Computed values

freestanding (001)-oriented tetragonal Hf$_{0.5}$Zr$_{0.5}$O$_{2}$ (P42/nmc) thin film with a thickness of 6 cation layers, indexed using lattice parameters 3.6, 3.6 and 5.2 Å, Hf planes alternating with Zr planes, 2 O-to-NH exchange(s) per 26 Å² on each of the two surfaces by HSE06 on r2SCAN+rVV10 geometries (remark: not checked against measurements) → energy of the crystal that it was cut from relative to the bulk monoclinic (P21/c) phase 124.3 meV per cation
freestanding HfO$_{2}$ membrane with (011) faces and 8 cation layers, derived from the polar oIII polymorph (Pca2_1), c-axis polarization, 4 H$_{2}$O added to each side of the slab, in-plane cell area 37 Å² by r2SCAN on r2SCAN+rVV10 geometries (remark: not checked against measurements) → energy of the crystal that it was cut from relative to the bulk monoclinic (P21/c) phase 61.7 meV per cation
freestanding ZrO$_{2}$ membrane with (101) faces and 8 cation layers, derived from the polar oIII polymorph (Pca2_1), c-axis polarization, 5 H$_{2}$O added to each side of the slab, in-plane cell area 37 Å² by PBEsol on r2SCAN+rVV10 geometries (remark: not checked against measurements) → energy of the crystal that it was cut from relative to the bulk monoclinic (P21/c) phase 52.3 meV per cation